{"formula": "tetragonal K3NpF8", "sg": "I4/mmm, No. 139", "xc": "r2SCAN meta-GGA", "formation energy [eV/atom]": -3.41}
{"formula": "rhombohedral K2Mn(BO3)2", "sg": "R-3m, No. 166", "xc": "r2SCAN+rVV10", "formation energy [eV/atom]": -2.34}
{"formula": "trigonal Ga2ZrTe4", "sg": "P-3m1, No. 164", "xc": "r2SCAN meta-GGA", "formation energy [eV/atom]": -0.70}
{"formula": "triclinic TlCoF6", "sg": "P-1, No. 2", "xc": "HSE06 hybrid DFT", "formation energy [eV/atom]": -2.04}
{"formula": "orthorhombic LiFeTiO4", "sg": "Imma, No. 74", "xc": "r2SCAN+rVV10", "formation energy [eV/atom]": -2.53}
{"formula": "LuPdGa", "sg": "P-62m", "xc": "r2SCAN meta-GGA", "formation energy [eV/atom]": -0.90}
{"formula": "monoclinic CsBiSe2", "sg": "P21/c, No. 14", "xc": "r2SCAN+rVV10", "formation energy [eV/atom]": -0.88}
{"formula": "LiCeOsSi2", "sg": "P4/nmm", "xc": "r2SCAN meta-GGA", "formation energy [eV/atom]": -0.65}
{"formula": "triclinic (H3O)Na3(SO4)2·H2O", "sg": "P1, No. 1", "xc": "r2SCAN meta-GGA", "formation energy [eV/atom]": -1.54}
{"formula": "triclinic Pt5Cu4As", "sg": "P-1, No. 2", "xc": "r2SCAN meta-GGA", "formation energy [eV/atom]": -0.20}
{"formula": "KFe2AsS2", "sg": "Cmcm", "xc": "r2SCAN meta-GGA", "formation energy [eV/atom]": -0.69}
{"formula": "tetragonal Hf2Al", "sg": "I4/mcm, No. 140", "xc": "r2SCAN meta-GGA", "formation energy [eV/atom]": -0.31}